Crystal & Symmetry & System & lab value & Method & Remark & Result \\
\hline
HNiSe₂ & No. 31 & - & - & r2SCAN+rVV10 & - & mean atomic volume 16.8 Å^3/atom \\
AuIrMo & No. 11 & - & - & HSE06 hybrid DFT & without LO-TO splitting & ω_max(Γ) 213 1/cm \\
C10HgMn2O10 & P-1 & +3% biaxial strain in the (010) plane & - & r2SCAN+rVV10 & without LO-TO splitting & ω_max(Γ) 2129 1/cm \\
InAuSc₂ & No. 123 & - & - & HISS+SOC & - & calculated bandgap 0.00 eV \\
Co2PtPd & P4/nmm & - & - & PBEsol+SOC & - & density of states within about 0.2 eV of the Fermi energy 1.013 states/eV per atom; largest local magnetic moment (spin contribution) 1.900 μ_B; maximum absolute m_orb over all atomic sites 0.091 μ_B \\
Be₂BO₃H & No. 167 & (0001)-plane biaxial strain: -1.5% & - & DFT (PBEsol) & - & conduction-band effective mass 1.42 m_0 \\
MgAu₃ & No. 139 & -1% strain applied along the [001] axis & - & OFR2 & - & density of states within about 0.2 eV of the Fermi energy 0.290 states/eV per atom; mean magnitude of the group velocity on the Fermi surface 11.70 10⁵ m/s; energy relative to the unstrained structure 0.252 meV per atom; σ_uniaxial (tensile > 0) -0.525 GPa \\
Mo3S4Se2 & Cm & at 2 GPa & - & rev-vdW-DF2 & - & calculated bandgap 0.66 eV \\
V₂ErRb₃O₈ & No. 164 & - & - & HSE06 hybrid DFT & not the ground state & largest local magnetic moment (spin contribution) 2.957 μ_B \\
AlNi₂Nb & No. 123 & - & AlNi2Nb (Heusler, Fm-3m): band gap = 0 eV (a metal, no gap) & rSCAN & - & calculated bandgap 0.00 eV \\
Ni₆CoFeB₄ & No. 38 & at 12 GPa & - & r2SCAN meta-GGA & - & net magnetic moment μ 0.36 μB per atom \\
BiSnSe₃ & No. 148 & (0001)-plane biaxial strain: +1.6% & - & rev-vdW-DF2 & - & calculated bandgap 0.00 eV \\
Hf2TaMoGe2 & Pmc21 & - & - & DFT (PBEsol) & - & density of states within about 0.4 eV of the Fermi energy 0.294 states/eV per atom \\
FePtNiSi3 & Pmm2 & - & - & r2SCAN meta-GGA & - & mean atomic volume 13.6 Å^3/atom \\
Ga₂IrPtBa & No. 119 & - & - & MACE-MPA-0 (machine-learned potential) & - & ΔH_f -0.62 eV per atom \\
D022 vanadium trialuminide & - & - & - & HSE06 hybrid DFT & - & mean atomic volume 14.4 Å^3/atom \\
TiPt3 & Pmmn & on the lattice of TiNi3 & - & DFT (PBEsol) & doubtful: two programs disagree under PBEsol & real part of the complex refractive index at 589 nm 4.152; real part of the complex refractive index at 193 nm 1.419; imaginary refractive index (193 nm) 2.585 \\
Re₃Ru & No. 11 & - & - & DFT (PBEsol) & - & ΔH_f 0.06 eV per atom \\
B₄P₃As & No. 156 & - & - & DFT (PBEsol) & - & C13 28.00 GPa; C33 442.5 GPa; C44 125.1 GPa; Poisson's ratio (Voigt–Reuss–Hill average) 0.140; Vickers hardness predicted by an empirical model 23.21 GPa; polycrystalline longitudinal elastic wave velocity v_l 10.05 km/s \\
CZSiS & No. 31 & +1.5% strain applied along the [001] axis & - & HSE06 hybrid DFT & - & maximum first-shell bond length around zinc 2.384 Å \\
titanium(IV) telluride & - & 2D slab & - & PET-OMat-S (machine-learned potential) & - & lowest zone-center optical phonon frequency (negative if imaginary) 93.69 1/cm \\
Ti₂Zr₃S₇Se₃ & No. 156 & - & - & r2SCAN+D3(BJ) & - & mean atomic volume 22.1 Å^3/atom \\
Al₂Zn₂S₂Se₃ & No. 164 & - & - & AK13 & - & conduction-band effective mass 0.38 m_0 \\
Ag₂CaGeS₄ & No. 121 & -1% strain applied along the [001] axis & - & HSE06 hybrid DFT & - & average transverse strain 0.246 % \\